DFT results

Si(111) whose top-layer Si atoms each carry one H, etch step (*Si)SiF3 + H2O(g) → *SiH + SiF3(OH)(g) (H2O breaking the last Si-Si back bond; once the site has reacted with 2 HF), 1.15 nm² cell
functional: HSE06-D3(BJ)//r2SCAN+rVV10
remark: not checked against measurements
E_ads of the reactant prior to reaction (more negative = stronger binding): -0.19 eV
reaction energy at infinite separation of both reactants and products: -1.22 eV
reaction energy from the separated reactants to the adsorbed products, before desorption: -1.63 eV
product desorption energy: 0.40 eV